Ti6Si2B (P-62m), dilute Y solute by r²SCAN (remark: it replaces Ti; with a chemical potential of -0.11 eV for the replaced atom) -> heat of solution from its element 1.65 eV
GaGeO₃ (P3̄1m, trigonal), (101̄1) face, O-terminated, with Ga beneath, from the bulk band edges by r²SCAN -> ionization potential 6.82 eV
Al₂(CN₂)₃ (R3̄c, rhombohedral), point defect Al_N by r2SCAN with HSE06 band edges (remark: further charges may be stable) -> transition level above valence band (+4/+3) 2.14 eV, transition level below conduction band (+4/+3) 2.03 eV, transition level above valence band (+3/+2) 2.16 eV, transition level below conduction band (+3/+2) 2.01 eV, transition level above valence band (+2/+1) 2.92 eV, transition level below conduction band (+2/+1) 1.26 eV
Y₅Al₄ (C2/m, monoclinic), (001) face, terminated by half a layer of Y, with Al beneath by r²SCAN -> work function 3.06 eV
ordered InAs₀.₂₅P₀.₇₅ (P4̄3m, cubic), point defect Si_P by r2SCAN+rVV10 with HSE06 band edges -> transition level above valence band (0/-1) 0.12 eV, transition level below conduction band (0/-1) 1.02 eV
ordered Hg₀.₅Cd₀.₅Te (Pmn2₁, orthorhombic), point defect Va_Te, site 2a at 0 0.08 0.37, in the growth that favours it most by r2SCAN+rVV10 with HSE06 band edges (remark: further charges may be stable) -> formation energy with Fermi level in mid gap 1.18 eV
4H-SiC (P6₃mc, hexagonal), As_Si-Va_C complex by HSE -> net spin moment (charge +3) 0 μB, net spin moment (charge +2) 1 μB, net spin moment (charge +1) 0 μB, net spin moment (charge 0) 1 μB, net spin moment (charge -1) 0 μB
Cs₃BiO₃ (P2₁3, cubic), (100) face, Cs₂O-terminated, with O beneath, from the bulk band edges by r2SCAN+rVV10 -> electron affinity 0.01 eV
Ge, Va_Ge-Hᵢ complex by HSE -> transition level above valence band (0/-1) 0.16 eV, transition level below conduction band (0/-1) 0.58 eV, transition level above valence band (-1/-2) 0.39 eV, transition level below conduction band (-1/-2) 0.36 eV, transition level above valence band (-2/-3) 0.60 eV, transition level below conduction band (-2/-3) 0.15 eV
Li4WO5 (P-1), Li vacancy, site 1f at 0.5 0 0.5 by r2SCAN with HSE06 band edges -> transition level above valence band (0/-1) 1.32 eV, transition level below conduction band (0/-1) 3.74 eV
LaMg4Co (Pmma), (001) surface, ending in Mg over 2 Mg by r²SCAN -> work function 3.66 eV
Ag2Al2Te3Se (C2), Mg on Al's site, in the growth that favours it most by r2SCAN+rVV10 with HSE06 band edges -> formation energy with Fermi level at valence band top (charge 0) 1.37 eV, formation energy with Fermi level at valence band top (charge -1) 1.43 eV
monoclinic HfO₂, Ca_Hf-Sc_Hf complex by r²SCAN -> binding energy (positive if they attract) (Ca_Hf(-2) + Sc_Hf(-1) → Ca_Hf–Sc_Hf(-3)) -0.34 eV
TiO(SO₄) (C2/c, monoclinic), (001) face, O-terminated, with Ti beneath, from the bulk band edges by HSE -> electron affinity 5.88 eV
weberite-type La₃TaO₇, (011) face, O-terminated, with 2 O beneath, from the bulk band edges by r²SCAN -> electron affinity 1.78 eV
Sr2Fe2OSe2F2 (I4/mmm), (103) surface, ending in Se over F, from the bulk band edges by HSE -> ionization potential 5.31 eV
AgInSbS₄ (Imma, orthorhombic), (011) face, terminated by half a layer of In, with Ag beneath by r²SCAN -> surface energy 0.38 J/m²
Ba₃GaSb₃ (Pnma, orthorhombic), (010) face, terminated by 2 Ba, with 2 Sb beneath, from the bulk band edges by HSE -> electron affinity 2.67 eV
ZnTe, antimony hopping between interstitial positions, singly positive by RPA+ on HSE06's orbitals (remark: this method missed its lab check) -> migration barrier (in all three dimensions) 0.72 eV
BaGa₂Se₄ (Cccm, orthorhombic) by r2SCAN+rVV10 with HSE06 band edges (remark: only lower bounds) -> p type limit above valence band 0.15 eV, n type limit below conduction band -0.06 eV
CuIn₂PS₂ (I4̄m2, tetragonal), (116) face, InS-terminated, with CuP beneath by r²SCAN -> theoretical gap at face 0.22 eV
Pb2Ti4O9F2 (C2/m), (10-1) surface, ending in Pb over O by r²SCAN -> tensile surface stress averaged over directions 1.3 N/m
Sr2CuGaO3S (P4/nmm), (100) surface, ending in Sr2CuGaO3S over Sr2CuGaO3S by r²SCAN -> filled surface states above valence top 0.31 eV, empty surface states below conduction bottom 0.40 eV, tensile surface stress averaged over directions 0.9 N/m
CrO₃ (Ama2, orthorhombic), point defect As_Cr by r2SCAN+rVV10 with HSE06 band edges -> transition level above valence band (+1/0) 1.60 eV, transition level below conduction band (+1/0) 1.81 eV, transition level above valence band (0/-1) 2.04 eV, transition level below conduction band (0/-1) 1.37 eV
LaGdO₂Br₂ (P4mm, tetragonal) by r2SCAN+rVV10 -> theoretical least direct gap 4.26 eV
Zr₅C₃As₂ (R3̄m, rhombohedral), (0001) face, Zr-terminated, with C beneath by r²SCAN -> work function 4.42 eV
Y2Si2O7 (P21/m), N on O's site, site 2e at 0.99 0.25 0.34 by HSE -> transition level above valence band (+1/0) 1.09 eV, transition level below conduction band (+1/0) 5.98 eV, transition level above valence band (0/-1) 1.95 eV, transition level below conduction band (0/-1) 5.12 eV
CoNiMnSn (Fm3̄m, cubic), random-alloy phase by r²SCAN -> mixing energy -23.1 meV/atom, interaction parameter -0.185 eV per shared site, net spin moment 1.37 μB/atom, density 8.90 g/cm³, volume above Vegard's law 1.4 %
Ti₃TaN₄ (Pm3̄m, cubic), single copper impurity atom by r²SCAN (remark: it replaces Ta) -> heat of solution at saturation 1.10 eV, change of volume -1.2 Å³ per solute atom
GaN, migration of the Y_Ga–Va_Ga pair, triply negative by r²SCAN (remark: this method missed its lab check) -> migration barrier (within the (0 0 1) plane) 2.50 eV
Ag₂HgSnTe₂S₂ (C2, monoclinic), point defect La_Hg by r2SCAN+rVV10 with HSE06 band edges -> transition level above valence band (+1/0) 0.65 eV, transition level below conduction band (+1/0) 0.01 eV
BaGe2O5 (Cmce), Ba vacancy by r2SCAN with HSE06 band edges -> zero phonon line (electron capture at charge -1) 2.44 eV, relaxation energy (electron capture at charge -1) 1.30 eV, mean phonon energy (electron capture at charge -1) 55 meV, lower bound on the Huang Rhys factor (electron capture at charge -1) 23.8, classical barrier to nonradiative capture (electron capture at charge -1) 0.25 eV, emission peak if radiative (electron capture at charge -1) 1.14 eV